Compound	Space group	Theory	Main component V_zz of the EFG tensor at Y [×10²¹ V/m²]	EFG asymmetry (Y)	Main component V_zz of the EFG tensor at Ge [×10²¹ V/m²]	EFG asymmetry (Ge)	Magnitude of the Ge quadrupole coupling constant [MHz]	Highest NQR transition frequency for Ge [MHz]
Y2GeTe4	C2/m	r²SCAN+rVV10	0.46	0.45	-1.26	0.45	5.96	0.976